MIM structure with a monoclinic HfO2(010) dielectric and TiN(001) electrodes, added Y atom (bonded to 7 O at 2.10 to 2.67 Å and 1 N at 2.87 Å; 2.8 Å into the monoclinic HfO2(010) from the electrode's outer plane) at Y on Hf's site (2.8 Å into the monoclinic HfO2(010) from the electrode's outer plane) in a stack
functional: r²SCAN ΔSCF
remark: atoms' shifts narrowly missed their lab check; one small model of the interface; the stack has a lower, rebuilt form; the oxide's binding energies are probably too high
difference of the Y 3d binding energy from that of gaseous YF3 (the solid's counted from the Fermi level, and the gas's from the vacuum level): -8.16 eV

amorphous Y2O3 on amorphous SiO2, mean line of the regular Y atoms inside the amorphous Y2O3 in a stack
functional: HSE06 ΔSCF
remark: one small model of the interface
difference of the Y 3d binding energy from that of gaseous YF3 (the solid's counted from the valence band maximum of amorphous Y2O3, and the gas's from the vacuum level): -11.47 eV